DFT results

When a Na atom occupying a Nb lattice site in cubic perovskite BaNbO3 (1 of 8 replaced) is calculated with DFT-HSE06 (remark: doubtful: it includes the strain energy of another functional's geometry), the ΔE_sub is -0.35 eV. We ran DFT-PBEsol on an Al atom occupying a Po lattice site in Cs2PoAt6 (Fm-3m) (1 of 4 replaced) and found that its ΔE_sub is -0.56 eV.